At the r²SCAN+D3(BJ) level, the Br_{Cl} defect in Cl3RhTe6 (#167) (site fraction 1/12) shows a lattice constant a of 14.44 Å, a cell length c of 9.713 Å, a mean dopant-site bond length (CN = 2) of 2.921 Å and a volumetric strain based on volume per atom of 0.537 %.

At the r2SCAN level, GeSiSn (#74) shows a lattice constant a of 4.124 Å, a unit-cell edge length b of 4.181 Å, a cell length c of 17.82 Å, a ρ of 4.744 g cm⁻³, a mean distance to the closest neighbouring atom of 2.497 Å and a shortest distance between non-H atoms of 2.456 Å.

According to r²SCAN+SOC, the (100) surface of Ti2Bi (I4/mmm) (4.1 Å film) (remark: doubtful: the cells may differ in a second way, such as a distortion that only some of them made, so their differences needn't come from the stated change) has a specific surface energy of 1.30 J/m2.

According to PBEsol, a (11-20)-oriented surface of HfInSe2 (#160) (3.6 Å slab) has a specific surface energy of 0.54 J/m2.

At the HSE06 level, the V_{Si}⁰ defect (10-fold site) in Si6TaTi2 (#21) (36-atom simulation cell, with respect to the elemental phases) (remark: doubtful: it includes the strain energy of another functional's geometry) shows a formation energy of 3.06 eV.

At the r2SCAN level, a (11-20)-oriented surface of Fe5Si (#164) (3.9 Å slab) shows a near-Fermi-level density of states (DOS, window half-width ≈ 0.2 eV) of 0.736 states/eV per atom, a spin polarization near the Fermi level of -43.95 % and a highest spin magnetic moment among all atomic sites of 2.779 μB.

At the r2SCAN level, a (001)-oriented surface of NbO2 (niobium dioxide) (#14) (7.6 Å slab) shows a near-Fermi-level density of states (DOS, window half-width ≈ 0.2 eV) of 0.401 states/eV per atom.

At the r²SCAN+D3(BJ) level, a 2D sheet of MoSe4Ta (#51) (2-layer slab) shows a work function Φ of 5.62 eV.

At the HSE06 level, the (110) surface of LiCl (F-43m) (15.4 Å film) shows a specific surface energy of 0.22 J/m2.

At the Stillinger-Weber (force field) level, CdS2Se10Zn11 (#146) (dopants far apart) (remark: doubtful: the cell isn't fully relaxed) shows an E_int of the pair (< 0 for attraction) of 0.026 eV.

At the r2SCAN level, a (010)-oriented surface of CaMg5Pt6 (#65) (6.4 Å slab) shows a mean distance to the closest neighbouring atom of 2.708 Å, a z_max − z_min of the slab's atomic positions of 4.682 Å and a shortest interatomic distance of 2.633 Å.

At the r2SCAN level, Cd3Mg3S2Se4 (#8) shows a theoretical maximum bandgap in the neighbourhood of the Fermi energy of 2.158 eV and a theoretical energy gap between occupied and unoccupied states of 2.158 eV.

According to N12-SX, a 2D sheet of Mo2Se4Te2W (#8) (1-layer-thick film) has a theoretical min. direct gap of 1.814 eV.

According to PBEsol, the O_{N} defect in C5N3Zr8 (#166) (site fraction 1/6) has a near-Fermi-level density of states (DOS, window half-width ≈ 0.4 eV) of 0.248 states/eV per atom.

At the optPBE-vdW level, a (110)-oriented surface of Al2FeMn (#225) (6.1 Å slab) shows a magnetization M of 1.06 Bohr magnetons per atom.

According to SOGGA, a (100)-oriented surface of NbSiY (#129) (11.9 Å slab) has a work function Φ of 3.60 eV.